compound	space group	theory	heat of formation [eV atom⁻¹]
GaZn4Pt2Si	P-62m	PET-MAD-S 1.6 (machine-learned potential)	-0.4